crystal, symmetry, functional, hyperbolic bandwidth [eV], average interband contribution to Im(ε) in the 800–2500 nm range
ScMg3Ag, C2/m, r2SCAN, 0.00, 45